{"compound": "Ru/o-HfO2/Ru stack in short circuit ((111)-oriented Pca2_1 film, (0001)-oriented metal)", "system": "6 cation planes thick, hcp Ru strained to fit the film, abrupt single-domain model, polarization counted from cubic fluorite, with 1/2 F added for each outermost cation at its top interface, polarized toward the top interface, planes counted from the interface that the polarization points away from", "method": "r²SCAN+rVV10", "remark": "not checked against measurements", "Fermi-level density of states of cation layer 1 [per eV per cation]": 0.10, "Fermi-level density of states of cation layer 2 [per eV per cation]": 0.0050, "Fermi-level density of states of cation layer 3 [per eV per cation]": 0.00024, "Fermi-level density of states of cation layer 4 [per eV per cation]": 0.00011, "Fermi-level density of states of cation layer 5 [per eV per cation]": 0.0022, "Fermi-level density of states of cation layer 6 [per eV per cation]": 0.056}